DFT results

Q: What does r²SCAN give for CsSF5 (P2_1/m)?
A: The elastic constant (C44) is 5.0 GPa, the elastic constant (C55) is 3.7 GPa, the elastic constant (C66) is 8.5 GPa, the elastic constant (C15) is -0.9 GPa, the elastic constant (C25) is 1.5 GPa and the elastic constant (C35) is -4.0 GPa.

Q: What does r²SCAN give for intermetallic In6Bi (R-3)?
A: The reflectance (450 nm) is 85 %, the reflectance (550 nm) is 84 %, the reflectance (633 nm) is 85 % and the reflectance (650 nm) is 85 %.

Task: estimate the r²SCAN+rVV10 result for the mercury tin iodide HgSnI2 (R3m).
Answer: electron density of states mass 0.31 m_e, effective density of conduction states at 300 K 4.4e+18 per cm³, distance to the next conduction band 0.73 eV, hole mass 0.49 m_e, hole density of states mass 0.52 m_e and effective density of valence states at 300 K 9.3e+18 per cm³

Task: estimate the r²SCAN result for the calcium copper aluminum germanide CaCuAlGe2 (I-4m2).
Answer: interband ε2 (0.5 eV) 23, interband ε2 (0.75 eV) 14, interband ε2 (1 eV) 16, interband ε2 (1.25 eV) 13, interband ε2 (1.5 eV) 14 and interband ε2 (2 eV) 21

Q: What does HSE06 give for AgRhTeO6 (P-31c)?
A: The calculated band gap is 0.36 eV.

Task: estimate the r²SCAN+U+rVV10 result for Rb2VBr2Cl4 (I4/mmm).
Answer: shear modulus 7.9 GPa, Young's modulus 20.7 GPa, Poisson ratio 0.31, density 3.47 g/cm³, hydrostatic bulk modulus 18.2 GPa and universal anisotropy index 2.5

Task: estimate the r²SCAN result for the yttrium nickel telluride Y4NiTe (Pnma).
Answer: mean Bader charge (Y) 1.09 e, mean Bader charge (Ni) -2.56 e and mean Bader charge (Te) -1.79 e

Task: estimate the r²SCAN result for CaScNi2Ga (Imm2).
Answer: interband ε2 (3 eV) 11 and interband ε2 (5 eV) 5.3